Substitutional tin on the antimony site (Sn_Sb) (5-fold site) in Ag1 La2 Pd4 Sb3 in C222, No. 21 (1 out of 9) was studied in r2SCAN+SOC (remark: doubtful: it includes the strain energy of another functional's geometry), where its substitution energy equals 0.43 eV.

Substitutional silver on the gold site (Ag_Au) in Al1 Au2 Hf3 in Fd-3m, No. 227 (1 out of 8) was studied in r2SCAN+D3(BJ), where its substitution energy equals 1.04 eV.

Within r2SCAN, the Co3 Ni6 Pd1(0 1 0) surface in P21/m, No. 11 (7.0 Å thick film) is found to have a density of states within about 0.2 eV of the Fermi level of 1.072 states/eV per atom, a spin polarisation near the Fermi level of -72.01 % and a largest spin moment on one atom of 2.136 μB.

Sn substituting for Sc in NiAs-type ScTe in P63/mmc (1 in 24) was studied in OFR2, where its density of states within about 0.4 eV of the Fermi level equals 0.804 states/eV per atom.

B1 S3 Tl3 in P21/m, No. 11 was studied in r2SCAN, where its calculated widest gap near the Fermi level equals 1.331 eV and its calculated gap between filled and empty levels equals 1.331 eV.

Within HSE06, the (100) surface of MgTiO3 in P-1 (5.0 Å film) is found to have an ionization energy of 6.77 eV.

Within PBEsol, the Pd2 Pt3 Zn4(11-20) surface in P-3m1, No. 164 (4.3 Å thick film) is found to have a work function of 4.96 eV.

the Ba2 Cu1 Pt1 Zn6(10-10) surface in R-3m, No. 166 (7.6 Å thick film) was studied in r2SCAN, where its surface energy equals 0.85 J/m².

N substituting for C in RbAgC2 in P4/mmm (1 in 16) was studied in PBEsol, where its substitution energy equals -0.91 eV.

the F6 Na2 Th1(10-10) surface in P321, No. 150 (5.2 Å thick film) was studied in r2SCAN, where its electron affinity equals 0.96 eV.

Within r2SCAN, a neutral missing aluminum atom (v_Al) in a sheet of Al1 Cl1 S1 (calculated in a cell of 36 atoms) is found to have a height between the outermost atoms of 3.207 Å, a mean outward shift of the defect site's first shell of neighbours of -0.258 Å and a largest shift of a host atom of 1.496 Å.

Within HSE06, a neutral missing silicon atom (v_Si) (5-fold site) in Eu1 Rh1 Si3 in I4mm, No. 107 (calculated in a cell of 25 atoms) is found to have a density of states within about 0.4 eV of the Fermi level of 0.385 states/eV per atom, a spin polarisation near the Fermi level of 15.13 %, a net spin moment of the cell of 34.47 μB and a largest spin moment on one atom of 6.854 μB.

A neutral phosphorus-on-platinum antisite defect (P_Pt) in P1 Pt3 Se4 Y8 in R-3m, No. 166 (calculated in a cell of 32 atoms) was studied in optPBE-vdW, where its density of states within about 0.4 eV of the Fermi level equals 0.602 states/eV per atom.

the K2 Po1(1 1 1) surface in Fm-3m, No. 225 (14.3 Å thick film) was studied in TASK, where its ionization energy equals 3.41 eV.

As1 Cr1 Mn1 Ru1 in F-43m, No. 216 was studied in r2SCAN, where its volume equals 14.4 Å³ per atom.

The (10-10) surface of CaLa2ZrO6 in R-3 (6.9 Å film) was studied in HISS+SOC, where its calculated band gap equals 4.90 eV.